First-principles data

r²SCAN+rVV10 run on short-circuited Cu(111)/ZrO2(111)/Cu(111) capacitor with the film in the ferroelectric Pca2_1 phase, 6 cation planes thick, fcc Cu strained to fit the film, abrupt single-domain model, polarization counted from cubic fluorite (remark: not checked against measurements; the electrode is strained by up to 5.3%) finished: out-of-plane E-field in the film (negative if depolarizing) = -0.9 MV/cm
HSE06 (partly with r²SCAN force constants) + T-matrix and Boltzmann transport run on ZnInGaO4 (R3m), Fe on Ga's site, ordered model, charge +1, 4 unpaired electrons, no free-carrier scattering, averaged over directions (remark: the same calculation in r2SCAN missed its lab check on dopants that give free carriers; the defect's scattering is probably a little low; leaves out scattering by the defect's spin or reorientation; the change in the bonds probably reaches beyond the atoms calculated; the real, disordered material conducts heat much less well) finished: κph (T = 300 K, n_def = 1 × 10¹⁷ cm⁻³) = 25.4 W/m-K, lattice thermal conductivity κL (300 K, 1e18 defects/cm³) = 25.4 W/m-K, κ_lat(300 K) at a defect concentration of 1×10¹⁹ cm⁻³ = 25.3 W/m-K, 300 K lattice thermal conductivity at a defect density of 1E20 cm-3 = 24.4 W/m-K, 300 K lattice thermal conductivity at a defect density of 1E21 cm-3 = 19.8 W/m-K
r2SCAN run on amorphous InGaZnO_x (In/Ga/Zn molar ratio 2/1/1), In atom (bonded to 6 O; 3.81 Å from the defect) at an O vacancy holding two H (charge +2; as one H on metal and a hydroxyl; the missing O was bonded to 1 In, 1 Ga and 1 Zn; nearest metals Ga at 1.8 Å, Zn at 2.1 Å, In at 2.1 Å, Ga at 3.0 Å and Zn at 3.6 Å) (remark: such values missed their lab check, which had only other elements; a learned potential made the glass; includes a lasting rearrangement of the glass; the sign means little, as η is near 1) finished: ¹¹⁵In NQCC (C_Q) = 88 MHz, electric field gradient asymmetry parameter = 0.97
HSE06 on r²SCAN geometries run on amorphous InGaZnO_x (In/Ga/Zn molar ratio 1/3/6), O atom (neighbours Zn at 1.99 Å (which has 4 O), In at 2.09 Å (5 O), Zn at 2.16 Å (4 O), Zn at 2.16 Å (5 O); 2.43 Å from the defect) at interstitial H (charge 0; as H on metal; nearest metals Zn at 1.7 Å, Zn at 1.7 Å, Ga at 2.5 Å, Zn at 2.9 Å and In at 3.4 Å) (remark: a learned potential made the glass; the structure isn't a minimum in HSE06; this form is never the stable one in HSE06) finished: oxygen-17 isotropic hyperfine coupling (HFC) = -35.9 MHz, ¹⁷O hyperfine principal value (smallest in magnitude) = -19.8 MHz, principal ¹⁷O HFCC (middle in magnitude) = -20.1 MHz, principal ¹⁷O hyperfine coupling constant of largest magnitude = -67.9 MHz
HSE06+rVV10 on r²SCAN+rVV10 geometries run on single Re atom on suspended 1H-MoS2 monolayer with a 21.8° 5-7 tilt grain boundary having Mo-Mo bonds, where it lands, in a periodic sheet of 120 atoms (remark: the cell has a second, opposite boundary) finished: HOMO energy relative to the vacuum level on the atom's side = -5.74 eV, ε_LUMO relative to E_vac on the atom's side = -5.05 eV
r²SCAN+rVV10 run on HfF4(100) carrying one additional HfF4 formula unit, reaction Hf* + 4 F* + 3 Hacac(g) → HfF(acac)3(g) + 3 HF(g) at the added Hf atom (originally bonded to 6 F), 1.52 nm² cell (remark: this method missed its lab check on which materials etch) finished: overall reaction energy, normalized per atom removed = 1.80 eV
B2GP-PLYP-D3(BJ)//ωB97X-D3(BJ) run on gaseous WH2Cl3, name: trichlorodihydridotungsten (remark: not checked against measurements) finished: anion vertical electron detachment energy (VEDE) = 3.07 eV
HSE06 run on V_O in a-In-Zn-O (In:Zn = 1:5), Fermi level at the conduction band minimum, against ½O2 (remark: a learned potential made the glass; not checked against measurements; some of its traps are shallow in r2SCAN, and may ionise in a larger cell) finished: σ of the defect formation energy E^f over all sampled sites for q = 0 = 0.21 eV
RPBE on r²SCAN geometries run on cubic AlNi (No. 221), antiphase boundary on (110), with a shift of 1/2[1-11], after sliding sideways from the ideal structure, under 3% tensile strain along the plane's normal, counting the work against that constant stress (remark: the same calculation in r2SCAN missed its lab check) finished: planar fault energy = 365 mJ/m²
HSE06 ΔSCF on r²SCAN+rVV10 geometries run on hydrogen-passivated Ge(100)-2×1 surface with a single H on every dimer atom, surface Ge atom (bonded to 3 Ge, and to Si of the adsorbate; 0.1 Å above the adsorbate-free surface's top heavy atom) beside the adsorbed product of the step Ge-H* + SiMe3(NMe2) → Ge-SiMe3* + HNMe2, coverage 0.78 per nm² (remark: its lab check passed, but had no case like this; a 3p hole stands in for the 3d one; the product may have lower forms) finished: Ge 3d5/2 binding energy (referenced to the vacuum level of the adsorbate-free surface, calibrated to one measured line) = 33.57 eV, Ge 3d5/2 core-level shift with respect to the substrate line = -0.14 eV
HSE06 ΔSCF on r²SCAN+rVV10 geometries run on gaseous isopropanol (iPrOH), C atom (bonded to 3 H and C; one of 2 alike), isolated molecule finished: C 1s binding energy (referenced to the vacuum level, calibrated to one measured line) = 290.57 eV, shift in C 1s core ionisation energy relative to carbon attached to 4 H in CH4 gas = -0.27 eV
LDA run on Ruddlesden-Popper Sr2TiO4 with 1 La and 1 Na substituting for Sr per 4 formula units, lowest arrangement found, stress-free, space group Cm, the ideal Ruddlesden-Popper cell's axes a ≤ b (remark: not checked against measurements) finished: length of lattice vector a = 3.821 Å, lattice constant b = 3.822 Å, c = 12.357 Å, volume per formula unit = 90.24 Å^3, mean octahedron–anion–octahedron bond angle = 174.0 degrees, maximum absolute deviation of the lattice angles α, β, γ from 90° = 0.1 degrees